Calculated properties

| compound | symmetry | functional | net moment [μB/atom] |
|---|---|---|---|
| Cu3MnS2Te2 | Cmm2 | DFT (r2SCAN) | 0.3 |